Computed values

## (11-20)-oriented rhombohedral LaAgSeTe surface [R-3m, no. 166], 4.7 Å film
GGA-PBEsol results
CBM depth below vacuum: 3.3 eV

## Hf2CrSi2 [P4/mbm], neutral Hf vacancy, 30-atom cell, from the pure elements
PET-OMat-S (machine-learned potential) results
ΔEf: 3.4 eV

## Pd3Ni3Ge2Si [P-62m], (10-10) surface, 16.1 Å film
r²SCAN results
surface energy σ: 1.6 J/m²

## monoclinic Ge₅Se₅S [Cm, no. 8]
PET-OMat-S (machine-learned potential) results
frequency of the highest optical mode at Γ in the computed cell: 252.9 cm-1
mixing energy relative to Ge₅Se₆ and Ge₅S₆ in the C2/m structure: -2.598 meV per atom